Computed values

Compound	Space group	System	Theory	Density of states N(E) averaged over approximately EF ± 0.4 eV [states/eV per atom]
VTaSe4	P-6m2	neutral V vacancy, 24-atom cell	PBE+D3(BJ)	0.683